First-principles data

We ran r2SCAN on Th3CoSi2 (space group Pnma) and found that its density is 9.56 g/cm³, its energy above competing phases is 16 meV/atom, its cohesive energy is 5.92 eV/atom and its states at Fermi level is 0.60 per eV per atom.